With r2SCAN, we obtain for orthorhombic Pb3Sn3C4Ge2 (Pmm2, No. 25) (-2% uniaxial strain along [100]) a calculated bandgap energy of 0.00 eV.
Calculations on hexagonal AuHf4GeC2 (P-6m2, No. 187) (-3% biaxial strain in the (0001) plane) with PBEsol yield a cell volume per atom of 15.2 Å³ per atom.